Calculations on a Ga atom (bonded to 4 O at 1.83 to 1.87 Å) in a-InGaZnO₄ at a low density of 4.75 g/cm³ (defect-free, melt-quenched sample 3) with HSE06 on r²SCAN geometries (remark: such values missed their lab check; a learned potential made the glass) yield a ⁷¹Ga quadrupolar coupling constant C_Q of -11.6 MHz.